Simulation summary

AgCs4Cu3Po4 in #121 was studied in r²SCAN, where its average electron effective mass equals 0.21 mₑ. Rh3P3I5Cl in P31m was studied in MACE-MPA-0+D3(BJ) (machine-learned potential), where its mean atomic volume equals 25 Å^3/atom.